## bare RuAl(110), surface Ru atom (bonded to 6 Al and 4 Ru, and to C of the adsorbate; 0.1 Å above the adsorbate-free surface's top heavy atom; one of 2 alike) beside reacted Co(CO)3(NO) (split into C2CoNO3 (on Al and Ru) and CO (on Ru)), coverage 1.00 per nm²
PBEsol ΔSCF on r2SCAN+rVV10 geometries results
remark: its lab check passed, but had no case like this; other products may be lower
Ru 3d5/2 chemical shift referenced to the substrate's own Ru 3d5/2 line: 0.36 eV